First-principles data

HISS predicts that an N vacancy near the interface of SiO2 on Si3N4 (3-coordinated site (all Si) in amorphous Si3N4, 4.6 Å away from interface 1) (remark: one site in one model; the glass itself may hold the carrier; the same calculation in HSE06 missed its lab check) has a transition level above valence band of amorphous Si3N4 (-1/-2) of 4.51 eV.